crystal & symmetry & case & method & result \\
\hline
Sc₁₆Ge₁₁Te & No. 81 & compare: mixture & DFT (PBEsol) & band gap in PBEsol 0.00 eV \\
Pb2Bi2Cu2O4TeSe & P4mm & - & r²SCAN+rVV10 & exfoliation energy 26.1 meV/Å²; depth of a free layer's highest filled level below the vacuum's 2.44 eV; net moment of a free layer 0 μB per nm²; calculated excess of a free layer's least direct gap over its band gap 0.38 eV; calculated excess of a free layer's band gap over the crystal's 0.17 eV \\
SbAs₃O₆ & No. 19 & - & HSE06 hybrid DFT & calculated least direct gap 3.59 eV \\
Cs₂NaAs & No. 194 & - & r²SCAN+rVV10 & energy of formation -0.49 eV/atom \\
LiAl₄S₇ & No. 156 & - & a learned potential, on a structure that the potential relaxed and DFT didn't & volume by a learned potential, on a structure that it relaxed and DFT didn't 19.53 Å³ per atom; formation energy by a learned potential, on a structure that it relaxed and DFT didn't -1.178 eV per atom; energy above rivals by a learned potential, on a structure that it relaxed and DFT didn't 160 meV per atom \\
HfTaN₃ & No. 87 & non-spin-polarized & r2SCAN meta-GGA & energy of formation -1.44 eV/atom \\
Y6Pt7Cu & R-3 & (14-50) surface & r2SCAN meta-GGA & surface energy 1.16 J/m2 \\
Pd₁₃Be₁₁Zn₂ & No. 65 & - & DFT (PBEsol) & energy of formation -0.60 eV/atom \\
CaRe₂O₈ & No. 82 & - & r2SCAN meta-GGA & energy of formation -2.14 eV/atom \\
Hf₂GeSiO₈ & No. 82 & - & r2SCAN meta-GGA & bulk modulus 247 GPa \\
CaY3CuAu3Si4 & P63/mmc & (11-22) surface & r2SCAN meta-GGA & surface energy 1.25 J/m2 \\
Li₂CuAl & No. 216 & - & r2SCAN meta-GGA & density 3.19 g/cm³; energy above competing phases 9 meV/atom; cohesive energy 2.83 eV/atom; states at Fermi level 0.31 per eV per atom \\
Sc₈Ti₇N₁₄ & No. 2 & - & r2SCAN meta-GGA & net moment 0.00 μB/atom \\
Al₄Si₃₃C₃₆ & No. 156 & - & HSE06 hybrid DFT & calculated band gap 2.59 eV \\
Nb2PtTe4 & C2/m & - & r2SCAN meta-GGA & bulk modulus 79 GPa \\
Zn₂SiS₄ & No. 20 & - & HSE06 hybrid DFT & calculated band gap 3.76 eV \\